Simulation summary

When the point defect Al_Ge (site 5 of 5) in Ge5Si7 [P1, no. 1] (1 in 10) is calculated with PBEsol (remark: doubtful), the substitution energy is 0.83 eV.
We ran rev-vdW-DF2 on the point defect Ga_Pt in tin platinum sulfide SnPtS4 [P3m1, no. 156] (1 in 4) and found that its substitution energy is 0.15 eV.